Computed values

DFT (PBEsol) run on NaBTiO4 [I-4] finished: shear modulus (Hill average) = 33.56 GPa, Young's modulus (Hill average) = 84.92 GPa, elastic constant C11 = 112.4 GPa, elastic constant C12 = 26.98 GPa, elastic constant C13 = 38.96 GPa
SevenNet-l3i5 (machine-learned potential) run on CuKCs4O2Se [P4/mmm], Cu(Se)^0, 36-atom supercell, elemental reference states finished: defect formation energy = 3.88 eV
DFT (r2SCAN) run on (11-20)-oriented GaIn3AsSb3 surface [R3m], slab thickness = 11.2 Å finished: ionization energy = 4.80 eV
DFT (PBEsol) run on Al2FeLa3O9 [P-3m1] (remark: doubtful) finished: calculated widest gap near the Fermi level = 0.650 eV, calculated gap between filled and empty levels = 0.408 eV
DFT (LDA) run on BiIn2Se3S [C2/m] (remark: doubtful: it includes the strain energy of another functional's geometry) finished: energy of mixing from In2BiS4 and In2BiSe4 in the Imma structure = 4.352 meV/atom
vdW-DF run on TaGe [F-43m] finished: density of states within about 0.4 eV of the Fermi level = 0.915 states/eV per atom
DFT (PBEsol) run on V4Fe5Al [P4/mmm], (110) surface, 8.0 Å film finished: surface energy = 2.65 J/m2
DFT (PBEsol) run on Cu2IrMg3 [P-3m1], Ni(Cu) (site 3 of 3), 1 in every 12 substituted finished: substitution energy = -0.02 eV
DFT (r2SCAN) run on NpTe (neptunium monotelluride) [Pm-3m], Se(Te), 1 in every 16 substituted finished: density of states within about 0.4 eV of the Fermi level = 0.869 states/eV per atom, spin polarisation near the Fermi level = 78.42 %, net spin moment of the cell = 78.38 μB, largest spin moment on one atom = 4.418 μB
PET-OMat-S (machine-learned potential) run on W2IrCo [P4/mmm], neutral Ir-on-W antisite, 32-atom cell, from the pure elements finished: defect formation energy = -0.07 eV
sX-LDA run on MnMgTeO6 [P312], Va(O)^0, 27-site supercell (remark: not the ground state) finished: calculated widest gap near the Fermi level = 1.403 eV, calculated gap between filled and empty levels = 1.403 eV, net spin moment of the cell = 9 μB, largest spin moment on one atom = 3.912 μB
DFT (r2SCAN) run on Mg2Ge2PSb2As [C2] finished: energy of formation = -0.22 eV/atom
SCAN+rVV10 run on CaPS3 [R-3], ultrathin sheet, 1L finished: calculated smallest direct gap = 3.270 eV
PET-OMat-S (machine-learned potential) run on Ag2SnTe3 [Fdd2], Cl substituting for Te (site 1 of 3), 1 in 12 finished: substitution energy = -0.71 eV
hybrid DFT (HSE06) run on Zn2HgMgSeS3 [Cm] finished: mean distance from Se to its 4 nearest neighbours = 2.514 Å, mean distance from S to its 4 nearest neighbours = 2.443 Å
AM05 run on Ni2Ti3 [P4/mmm] finished: density of states within about 0.2 eV of the Fermi level = 1.256 states/eV per atom